Computed values

[G0W0 with spin-orbit coupling] NaInCl2 in Cm: theoretical energy band gap = 4.03 eV
[HSE06] Cs3Cu2NbTe4I2 in I-42m: theoretical energy band gap = 2.28 eV